Computed values

Crystal & Space group & Theory & Longest Ge bond length in the first coordination shell [Å] \\
\hline
GeZrO4 & Cmmm & PBEsol & 1.961 \\